Computed values

amorphous mixed oxide of indium, gallium and zinc in the atomic proportions 3:2:1, In atom (with a share of the trapped electrons; neighbours O at 2.14, 2.26, 2.27 and 2.34 Å; nearest metal In at 3.00 Å; 4.72 Å from the defect) at interstitial H (charge -1; as a hydroxyl; nearest metals In at 2.4 Å, Zn at 2.4 Å, In at 2.5 Å, Ga at 2.6 Å and In at 3.1 Å)
functional: DFT-r2SCAN
remark: a learned potential made the glass; metals trap two of the electrons, and in HSE06 such forms are almost never as stable as charge +1
s-electron gain inside the atomic sphere vs. the same atom with no defect: 0.15

amorphous In-Zn oxide (In:Zn = 5:1), In atom (with a share of the trapped electrons; neighbours O at 2.16, 2.26, 2.28 and 2.29 Å; nearest metal In at 2.86 Å; 1.73 Å from the defect) at an O vacancy with one H 2.1 Å away (charge -1; as H on metal; the missing O was bonded to 3 In; the metals nearest to the vacant site are In at 1.7 Å, In at 1.8 Å, In at 2.2 Å, In at 3.6 Å and In at 3.9 Å)
functional: DFT-r2SCAN
remark: a learned potential made the glass; the structure isn't a minimum in HSE06; metals trap two of the electrons, and in HSE06 such forms are almost never as stable as charge +1
s-electron gain inside the atomic sphere vs. the same atom with no defect: 0.13